Simulation summary

| formula | space group | case | theory | remark | electron affinity [eV] |
|---|---|---|---|---|---|
| Sb2SeS2 | - | sheet | r2SCAN+D4 | - | 4.22 |
| ordered NiSe1.5S0.5 | - | nanosheet | HISS | - | 5.04 |
| Sc2S3 (scandium(III) sulfide) | Fddd, #70 | (001) surface, film 21.8 angstroms in thickness | DFT-LDA | - | 4.60 |
| orthorhombic CaVO3 | Pnma, #62 | (100) surface, film 10.6 angstroms in thickness | HSE06 hybrid DFT | doubtful | 3.97 |
| Cd2SnO4 (cadmium stannate) | C2/m, #12 | (110) surface, film 12.5 angstroms in thickness | mBEEF | - | 5.28 |
| CdSiSb2 | I-42d | (110) surface, 4.5 Å film | HSE06 hybrid DFT | - | 4.28 |
| InGeI3 | Cmcm, #63 | (110) surface, film 4.1 angstroms in thickness | vdW-DF3-opt1 | doubtful: the cell's symmetry or starting geometry may have kept it from a lower structure | 4.91 |
| TeSe2 | R-3m, #166 | nanosheet, 1-layer | rVV10 | - | 5.29 |